1. tetragonal HfCoGe₂(100) surface in P4/nmm, 11.3 Å thick film: PBEsol electron work function 4.34 eV
2. tetragonal Nb₄VGa₃(101) surface in I4/mcm, 6.7 Å thick film: r²SCAN electron work function 3.85 eV
3. Ti4AuZnC2 in P-6m2, (11-20) surface, 6.1 Å film: HSE06 electron work function 3.26 eV
4. Mg₂Pt₄Pd₂B, (101)-oriented slab, film thickness ~9 Å, {111}-oriented with respect to the parent cubic axes, Hg in place of the outermost Mg: LDA electron work function 5.50 eV